Q: What does HSE06 hybrid DFT give for Si on C's site near the interface of SiO2 on 4H-SiC(11-20) (2.0 Å into the 4H-SiC from interface 1, at a site bonded to 4 Si) (remark: one site in one model; includes a wider rearrangement of the stack; this method missed its lab check)?
A: The +2/+1 trap level above the valence band edge of 4H-SiC is 0.73 eV, the +2/+1 transition level below the CBM of 4H-SiC is 2.40 eV, the thermodynamic charge-state transition energy (+2/+1) measured from the valence band top of amorphous SiO2 is 3.13 eV, the separation between the amorphous SiO2 conduction-band edge and the +2/+1 trap level, EC − Et is 4.34 eV, the +1/0 trap level above the valence band edge of 4H-SiC is 0.73 eV and the +1/0 transition level below the CBM of 4H-SiC is 2.40 eV.